Calculated properties

TcCsRb2O4 in I-4 by r2SCAN-L -> cell volume per atom 22.0 Å3/atom
Mg2YSi2 in P4/mmm, -0.8% biaxial strain in the (001) plane by DFT-r2SCAN (remark: without LO-TO splitting) -> highest Γ-point phonon frequency 487 cm⁻¹
Ta6C5 in C2/m, under biaxial strain of -1% in the (001) plane by SevenNet-l3i5 (machine-learned potential) -> cell volume per atom 12.1 Å3/atom
W2SrBaO8 in I-4m2 by PET-OMAD-S (machine-learned potential) (remark: without LO-TO splitting) -> highest Γ-point phonon frequency 949 cm⁻¹